DFT-HSE06 predicts that the (010) facet of CuLaCaTe3 (P21/m) (d_slab = 4.3 Å) has a computed energy gap of 2.59 eV.
DFT-HSE06 gives the (10-10) facet of MnTl2GeCl6 (R-3) (d_slab = 8.3 Å) (remark: not the ground state) an electron affinity (EA) of 2.55 eV.